Formula  System  Theory  Remark  Result
H-terminated Si(100)-(2×1) with one H per dimer atom  reaction Si-H* + Mn(EtCp)2 → Si-Mn(EtCp)* + EtCpH (ligand exchange on a hydrogen-ended surface), surface supercell of 1.18 nm²  r²SCAN+rVV10  not checked against measurements; the gas's spin state is unsure; the path was followed in a higher electronic state  reaction energy (from the separated reactants to the adsorbed products, before desorption) -0.87 eV
reaction ZrCp2Cl2* + AlH2* → ZrCp2Cl* + AlH2Cl* on Al-terminated D023-ZrAl3(110)  -  RPBE//rev-vdW-DF2  this method puts whole depositions too far uphill  reaction energy (each species adsorbed separately) -0.49 eV
amorphous-phase Zn2SiO4  reaction Zn-O + H2 → Zn-H + H-O of one molecule with one Zn-O bond, arithmetic mean across 3 typical bonds  PBE0-D3(BJ) on r²SCAN+rVV10 geometries  the same calculation in r2SCAN+rVV10 missed its lab check on reaction energies; a learned potential made the glass; the search is unsure in glasses with a metal; reducing the cations instead may be far more favourable  reaction energy (from the free gas and the empty glass, negative if favourable) 1.38 eV
reaction H2O* + F* → HF* + OH* on the Rh(100) surface  -  optB88-vdW//rev-vdW-DF2  not checked against measurements  reaction energy (each species adsorbed separately) 0.17 eV
surface step CH2C* → CH2* + C* over Al/Cu-terminated θ-CuAl2(101)  -  optB88-vdW//rev-vdW-DF2  not checked against measurements; the surface itself rearranges  reaction energy (each species adsorbed separately) 0.44 eV
Ir(CH2CCH2)(CO)3(a) → Ir(CO)3(a) + CH2CCH2(a) on Ir(111) precovered with 6.2 × 10¹⁴ CH3C/cm²  A = 1.61 nm²  rev-vdW-DF2  this method puts whole depositions too far uphill; an adsorbed state may be short-lived  reaction energy (each species adsorbed separately) -0.67 eV
H-terminated Ge(110) (one H per surface Ge atom)  etch step (*Ge)(*GeH)2Ge• + FNO(g) → (*Ge)(*GeH)2GeF + NO(g) (the dangling bond taking F from FNO), in-plane cell area of 1.36 nm²  HSE06-D3(BJ)//r²SCAN+rVV10 with a ωB97M-V cluster correction  not checked against measurements  reaction energy (from the separated reactants to the separated products) -2.24 eV; reaction energy (from the separated reactants to the adsorbed products, before desorption) -2.36 eV; desorption energy of the gaseous product 0.12 eV
dissociation of adsorbed NiCl2 into NiCl* and Cl* on Al-terminated NiAl(100)  -  rev-vdW-DF2  this method puts whole depositions too far uphill  reaction energy (each species adsorbed separately) -0.15 eV
loss of one F atom from adsorbed Al(CH3)F to the Al/Ru-terminated RuAl(110) surface, leaving Al(CH3)* and F*  -  rev-vdW-DF2  this method puts whole depositions too far uphill  reaction energy (each species adsorbed separately) 0.49 eV
formation of cyclo[CH2CH2CH2CH2CH2CH2CHCH]* and H* from cyclo[CH2CH2CH2CH2CH2CH2CH2CH]* on the Pt(111) facet  -  RPBE//rev-vdW-DF2  not checked against measurements  reaction energy (each species adsorbed separately) -0.31 eV
MgF2(110) facet  ligand transfer F* + AlCl2(CH3) → Cl* + AlFCl(CH3), which hands Cl to a top Mg atom (originally bonded to 5 F), cell area 1.58 nm²  rev-vdW-DF2//r²SCAN+rVV10  not checked against measurements; the ligand ends on another atom  reaction energy (from the most strongly bound state found to the separated products) 2.19 eV
borosilicate glass with four B to 15 Si (modelled as Si30B8O72)  reaction B-O + H2 → B-H + H-O of one molecule with one B-O bond, at one 1.38 Å bond picked for a low product, with the attacked B bonded to 3 O, and the leaving O to 2 B at an angle of 130° to the bond  r²SCAN on r²SCAN+rVV10 geometries  the same calculation in r2SCAN+rVV10 missed its lab check on reaction energies; the glass is a bond-switching model  reaction energy (from the free gas and the empty glass, negative if favourable) 0.44 eV
C5H7O2* (acac) → CH3C(O)CC(CH3)O* + H* on mixed Co/Si-terminated CoSi2(110)  acac: acetylacetonate  rev-vdW-DF2  not checked against measurements; the surface itself rearranges  reaction energy (each species adsorbed separately) 0.21 eV
the reaction HfHNF* → HfHF* + N* on Hf/N-terminated HfN(100)  -  rev-vdW-DF2  this method puts whole depositions too far uphill  reaction energy (each species adsorbed separately) 2.55 eV
beta-ZrF4 (100)  ligand transfer F* + CH3COOH → CH3COO* + HF, which hands CH3COO to a top Zr atom (originally bonded to 6 F), cell area 1.54 nm²  ωB97M-V//r²SCAN+rVV10  not checked against measurements; the product has a lower form  reaction energy (from the separated reactants to the separated products) 0.15 eV; desorption energy of the gaseous product 0.99 eV
the reaction CH3CCHCCH2* → CH3CCHCCH* + H* on Sc/Si-terminated ScSi(010) (axes c < a < b)  -  r²SCAN+rVV10//rev-vdW-DF2  not checked against measurements  reaction energy (each species adsorbed separately) 0.09 eV
hydroxylated α-Al2O3(0001) (15.3 bridging OH nm⁻²)  reaction OH* + N2H4 → NHNH2* + H2O (surface group's replacement), simulation cell of area 1.37 nm²  rev-vdW-DF2//r²SCAN+rVV10  not checked against measurements; the product isn't quite the equation's  reaction energy (from the separated reactants to the separated products) 2.66 eV; reaction energy (from the separated reactants to the adsorbed products, before desorption) 1.87 eV; desorption energy of the gaseous product 0.80 eV
otherwise unpassivated InN(10-10) surface  reaction GaCl2* → GaCl* + Cl* (decomposition of an adsorbed fragment; the group's Cl moves to a surface In atom that is three or more bonds from its site, and its Ga atom bonds to a surface N atom that is two bonds from its site) at two bonded surface atoms (In-H and N-GaCl2), surface supercell of 1.61 nm²  rev-vdW-DF2//r²SCAN+rVV10  not checked against measurements; the initial surface has a lower form; the surface rearranged as it relaxed  reaction energy -0.60 eV
otherwise clean Ge(001) 2×1 surface with one substitutional Ga atom dimerised with the first atom  reaction Cl* + H* → HCl(g) (recombinative desorption) at neighbouring atoms of two dimers in one row (Ge-Cl and Ge-H), surface supercell of 2.56 nm²  HSE06-D3(BJ)//r²SCAN+rVV10  not checked against measurements  reaction energy (to the separated products) 1.85 eV; reaction energy (to the adsorbed products, before desorption) 1.77 eV; desorption energy of the gaseous product 0.07 eV
OH-terminated α-quartz SiO2(0001) (geminal silanols, 9.7 OH/nm²)  etch step (*O)SiF3 + HCl(g) + NH3(g) → *OH + NH3(g) + SiClF3(g) (HCl breaking the last Si-O back bond, with NH3 as the proton's relay; once the site has reacted with 1 HF), in-plane cell area of 1.44 nm²  HSE06-D3(BJ)//r²SCAN+rVV10 with a ωB97M-V cluster correction  not checked against measurements  reaction energy (from the separated reactants to the separated products) 0.35 eV; reaction energy (from the separated reactants to the adsorbed products, before desorption) -0.08 eV; desorption energy of both gaseous products 0.44 eV
chlorinated monoclinic HfO2(-111) surface at a Cl coverage of 9.2 nm⁻²  ligand transfer Cl* + Hacac → acac* + HCl, which hands acac to a top Hf atom (originally bonded to 4 O and 3 Cl), cell area 1.31 nm²  HSE06-D3(BJ)//r²SCAN+rVV10  not checked against measurements; a far lower form of the product probably exists; includes the strain of a crowded layer  reaction energy (from the separated reactants to the separated products) 0.30 eV; reaction energy (from the separated reactants to the adsorbed products, before desorption) -0.11 eV; desorption energy of the gaseous product 0.41 eV
N2H4* dissociation to 2 NH2* on the Mo(321) surface covered with 3.0 (CH3)3CN per nm²  A = 1.67 nm²  optB88-vdW//rev-vdW-DF2  not checked against measurements; the layer has a lower arrangement that the search missed; the search may have missed a lower arrangement of the layer  reaction energy (each species adsorbed separately) -3.35 eV
amorphous-phase GeSe2  reaction Ge-Se + H2S → Ge-SH + H-Se of one molecule with one Ge-Se bond, one typical bond, r = 2.36 Å, θ(Ge–Se–Ge) = 102°, nearest neighbors of attacked Ge: 4 Se, of leaving Se: 2 Ge  rev-vdW-DF2 on r²SCAN+rVV10 geometries  the same calculation in r2SCAN+rVV10 missed its lab check on reaction energies; a learned potential made the glass  reaction energy (from the free gas and the empty glass, negative if favourable) 0.51 eV
amorphous-phase Y2O3  reaction Y-O + HCl → Y-Cl + H-O of one molecule with one Y-O bond, for a single typical 2.22 Å bond, target Y 6-fold coordinated by O, leaving O 4-fold by Y at 104°, 106° and 135° to the bond  r²SCAN on r²SCAN+rVV10 geometries  the same calculation in r2SCAN+rVV10 missed its lab check on reaction energies; a learned potential made the glass; other bonds change too; the search is unsure in glasses with a metal; the molecule falls apart with no barrier; the attacked bond doesn't fully break; counted from a lower form of the glass  reaction energy (from the free gas and the empty glass, negative if favourable) -0.18 eV
otherwise unpassivated InP(110) surface  reaction CH3* + H* → CH4(g) (recombinative desorption) at two top atoms that face each other across a trough (In-CH3 and P-H), surface supercell of 1.47 nm²  HSE06-D3(BJ)//r²SCAN+rVV10  not checked against measurements  reaction energy (to the separated products) -0.43 eV; reaction energy (to the adsorbed products, before desorption) -0.68 eV; desorption energy of the gaseous product 0.24 eV
BPSG (Si28B6P4O75 model, Si:B:P = 14:3:2)  reaction P-O + HCl → P-Cl + H-O of one molecule with one P-O bond, at a representative 1.56 Å P–O bond, attacked P coordinated by 4 O, leaving O by 1 P and 1 Si, P–O–Si angle 147°  r²SCAN+rVV10  this method missed its lab check on reaction energies; the glass is a bond-switching model  reaction energy (from the free gas and the empty glass, negative if favourable) 0.41 eV
Ru(10-10) at a terrace loading of 6.5 Cl/nm²  etch step *RuOCl + *Cl → RuOCl2(g) (the Ru is an adatom, and takes Cl from the terrace), cell area 0.92 nm²  RPBE//r²SCAN+rVV10  not checked against measurements; its electronic state is in doubt; r2SCAN+rVV10's magnetism here may be an artefact  reaction energy (to the adsorbed products, before desorption) 0.31 eV; reaction energy (to the adsorbed product in its lowest form found) -0.14 eV
organosilicate glass (SiCOH) with one methyl group to each Si (modelled as Si22C22O33H66)  reaction Si-CH3 + H2S → Si-SH + CH4 of one molecule with one Si-CH3 bond, at one 1.84 Å bond picked for a low transition state, with the attacked Si bonded to 3 O and 1 C, and the leaving C to 3 H and 1 Si at angles of 111°, 111° and 112° to the bond  rev-vdW-DF2 on r²SCAN+rVV10 geometries  the same calculation in r2SCAN+rVV10 missed its lab check on reaction energies; the glass is a bond-switching model  reaction energy (from the free gas and the empty glass, with the by-product removed to the gas, negative if favourable) -0.65 eV
Mo(NH3)(PF3)_ads → Mo(PF3)_ads + NH3_ads on Mo2N(001) (β phase, Mo/N surface termination)  -  rev-vdW-DF2  this method puts whole depositions too far uphill; the program warned about an electronic state  reaction energy (each species adsorbed separately) -0.33 eV
Si40O40N18C10H14 model of amorphous SiOCN with 11 at.% hydrogen  reaction Si-N + CH3OH → Si-OCH3 + H-N of one molecule with one Si-N bond, at one Si–N bond (1.72 Å) chosen for its low-lying transition state, where the attacked Si has 1 O and 3 N neighbors and the leaving N has 1 H and 2 Si, at 116° and 116° to the bond  r²SCAN+rVV10  this method missed its lab check on reaction energies; the glass is a bond-switching model; the attacked bond doesn't fully break  reaction energy (from the free gas and the empty glass, negative if favourable) -0.70 eV
beta-PbF2 (111)  ligand transfer F* + AlCl(CH3)2 → Cl* + AlF(CH3)2, which hands Cl to a top Pb atom (originally bonded to 7 F), cell area 1.35 nm²  r²SCAN+rVV10  not checked against measurements; may include a rearrangement of the surface  reaction energy (from the most strongly bound state found to the separated products) 1.82 eV
amorphous-phase HfSiO4  reaction Hf-O + CH3OH → Hf-OCH3 + H-O of one molecule with one Hf-O bond, at one 1.98 Å bond selected for a low transition-state energy, attacked Hf coordinated by 6 O, leaving O by 1 Si and 1 Hf, Hf–O–Si angle 142°  r²SCAN+rVV10  this method missed its lab check on reaction energies; a learned potential made the glass; other bonds change too; the search is unsure in glasses with a metal; the attacked bond doesn't fully break  reaction energy (from the free gas and the empty glass, negative if favourable) -1.29 eV